{"formula": "hydrogenated amorphous carbon with 36 atomic percent hydrogen (simulated as C₉₆H₅₄)", "case": "one Xe atom, at one cell's bottleneck, in a ring of 15 C atoms, centred 0.39 Å from the nearest atom of the undisturbed glass, closest contact Xe to C 2.04 Å, at the transition state", "xc": "r²SCAN+rVV10", "remark": "the glass is a bond-switching model; the gas is partly an ion, which semilocal DFT favours", "net atomic charge on Xe (Bader) [e]": 0.48, "maximum atomic displacement of the glass [angstrom]": 2.19, "strain energy of the glass network [eV]": 4.94}
{"formula": "Si₂₂C₂₂O₃₃H₆₆ model of organosilicate glass (SiCOH) with a methyl-to-silicon ratio of 1", "case": "one Xe atom, most stable site in a single supercell, center 1.34 Å from the nearest unperturbed host atom, shortest guest–host distance d(Xe–H) = 3.19 Å, static", "xc": "r²SCAN+rVV10", "remark": "the glass is a bond-switching model", "net atomic charge on Xe (Bader) [e]": 0.03, "maximum atomic displacement of the glass [angstrom]": 3.32, "strain energy of the glass network [eV]": 0.14}
{"formula": "vitreous SiO₂", "case": "one Xe atom, most stable site in a single supercell, center 3.63 Å from the nearest unperturbed host atom, shortest guest–host distance d(Xe–O) = 3.64 Å, static", "xc": "r²SCAN+rVV10", "remark": "a learned potential made the glass", "net atomic charge on Xe (Bader) [e]": 0.03, "maximum atomic displacement of the glass [angstrom]": 0.01, "strain energy of the glass network [eV]": 0.00}
{"formula": "amorphous silicon oxycarbide with 9% C and no H (modelled as Si42C10O64)", "case": "one Xe atom, at one cell's bottleneck, in a ring of 12 Si, 1 C and 11 O atoms, centred 2.75 Å from the nearest atom of the undisturbed glass, closest contact Xe to O 2.95 Å, at the transition state", "xc": "r²SCAN+rVV10", "remark": "the glass is a bond-switching model; the top is approximate, as no saddle converged", "net atomic charge on Xe (Bader) [e]": 0.05, "maximum atomic displacement of the glass [angstrom]": 0.24, "strain energy of the glass network [eV]": 0.14}